Computed values

| Compound | Symmetry | Case | Method | Remark | Result |
|---|---|---|---|---|---|
| rhombohedral Pb$_{2}$Mg$_{2}$S$_{3}$Se | R$\bar{3}$m, #166 | on the lattice of Pb2Cd2S3Se | GGA-PBEsol | - | softest optical mode frequency at q = 0 (negative if unstable) 45.91 1/cm |
| monoclinic SrCa$_{4}$CdSe$_{6}$ | C2/m, #12 | -3.6% biaxial strain in the (010) plane, other dimensions held | GGA-PBEsol | - | low-frequency dielectric constant 13.8 |
| orthorhombic LaZnAl | Imm2, #44 | -1% biaxial strain in the (001) plane | GGA-PBEsol | - | softest optical mode frequency at q = 0 (negative if unstable) 67.56 1/cm |
| rhombohedral RuCuBi$_{2}$O$_{6}$ | R3, #146 | at 2 GPa | GGA-PBEsol | not the ground state; doubtful | DOS within ~0.2 eV of E$_{F}$ 0.466 states/eV per atom; largest atomic spin magnetic moment 1.109 μ_B |
| orthorhombic Cr$_{3}$Co | Pmmm, #47 | - | PBEsol+SOC | - | calculated band gap 0.00 eV |
| rhombohedral La$_{2}$RhTe | R$\bar{3}$m, #166 | - | r²SCAN | - | DOS within ~0.2 eV of E$_{F}$ 0.661 states/eV per atom; Fermi velocity averaged over the Fermi surface 4.049 10⁵ m/s |
| monoclinic CdHgZn$_{2}$Se$_{4}$ | Cm, #8 | +1% uniaxial strain along [100] | HSE | - | lattice constant a 15.64 Å; length of lattice vector b 4.168 Å; c 7.280 Å; mass per unit volume 6.026 g/cc; mean nearest-neighbour distance 2.524 Å; smallest first-neighbour distance of cadmium 2.637 Å |
| tetragonal K$_{2}$MnCl$_{4}$Br$_{2}$ | I4/mmm, #139 | +1.2% biaxial strain in the (001) plane | MACE-MPA-0 (machine-learned potential) | - | cell volume per atom 29.5 Å^3/atom |
| monoclinic Mg$_{2}$Ge$_{4}$Te$_{3}$Se$_{3}$ | Cm, #8 | - | PET-OMAD-S (machine-learned potential) | - | enthalpy of formation -0.41 eV per atom |
| hexagonal TiMoS$_{2}$Te$_{2}$ | P$\bar{6}$m2, #187 | - | HLE17 | - | net magnetic moment μ 0.01 μB per atom |
| BaHBrCl | Pm | - | r2SCAN+D4 | - | calculated band gap 5.64 eV |
| monoclinic ZrSnSe$_{2}$Te$_{2}$ | P2/m, #10 | - | rVV10 | - | bulk modulus B$_{0}$ 32 GPa |